| Formula | Symmetry | Theory | Result |
|---|---|---|---|
| 2H-niobium disulfide | P6₃/mmc | BEEF-vdW | volume 20.9 Å³/atom |
| CoAsS4 | C2/m | rVV10 | lowest optical-branch frequency at the BZ center (negative for an imaginary mode) 134.0 1/cm |